SiF3 on the hydroxylated (0001) face of alpha-phase Al2O3 bearing 15.3 bridging OH nm⁻², intact molecule, surface coverage 0.73 nm^-2
functional: r2SCAN+rVV10
deformation energy of the substrate: 0.43 eV
molecular deformation energy on adsorption: 0.31 eV
interaction energy of the strained adsorbate and surface in the distortion/interaction analysis: -1.73 eV
ΔE_c,nl on adsorption (nonlocal dispersion term): -0.24 eV
change in zero-point energy upon adsorption: 0.03 eV
largest harmonic wavenumber of the adsorbed species: 844 cm⁻¹

trisilylamine adsorbed on α-cristobalite SiO2(101) with 4.9 single silanols per nm², intact molecule, surface coverage 0.61 nm^-2
functional: r2SCAN+rVV10
deformation energy of the substrate: 0.04 eV
molecular deformation energy on adsorption: 0.05 eV
interaction energy of the strained adsorbate and surface in the distortion/interaction analysis: -0.59 eV
ΔE_c,nl on adsorption (nonlocal dispersion term): -0.31 eV